Computed values

dissociation of adsorbed CH2CHCHCH2 into adsorbed CH2CHCHCH and H on Ru(10-15) by harmonic transition-state theory on RPBE//rev-vdW-DF2 -> log10 k_f(200 °C) in s⁻¹ 1.6, log10 k_f(300 °C) in s⁻¹ 3.6, log10 k_f(400 °C) in s⁻¹ 5.0, log₁₀(k_−1/s⁻¹), reverse step, per site with θ = 1 for each reacting adsorbate, T = 300 °C 7.8, base-10 logarithm of the reactive sticking coefficient at 300 °C 0.0
dissociation of adsorbed COOH into adsorbed CO2 and H on Rh(111) by harmonic transition-state theory on rev-vdW-DF2 (remark: this method missed its lab check on barriers) -> log10 k_f(200 °C) in s⁻¹ 4.9, log10 k_f(300 °C) in s⁻¹ 6.4, log10 k_f(400 °C) in s⁻¹ 7.4, log₁₀(k_−1/s⁻¹), reverse step, per site with θ = 1 for each reacting adsorbate, T = 300 °C 4.2
dissociation of adsorbed HCO into adsorbed CO and H on Mo(110) by harmonic transition-state theory on rev-vdW-DF2 (remark: this method missed its lab check on barriers) -> log10 k_f(200 °C) in s⁻¹ 7.5, log10 k_f(300 °C) in s⁻¹ 8.6, log10 k_f(400 °C) in s⁻¹ 9.4, log₁₀(k_−1/s⁻¹), reverse step, per site with θ = 1 for each reacting adsorbate, T = 300 °C 5.9
CH2CHCH* + O* → CH2CHC* + OH* step on the (211) surface of Ir by harmonic transition-state theory on RPBE//rev-vdW-DF2 (remark: a much lower path may exist) -> log₁₀(k_1/s⁻¹), forward step, per site with θ = 1 for each adsorbed reactant, T = 200 °C -10.0, log₁₀(k_1/s⁻¹), forward step, per site with θ = 1 for each adsorbed reactant, T = 300 °C -6.0, log₁₀(k_1/s⁻¹), forward step, per site with θ = 1 for each adsorbed reactant, T = 400 °C -3.2, log₁₀(k_−1/s⁻¹), reverse step, per site with θ = 1 for each reacting adsorbate, T = 300 °C -4.7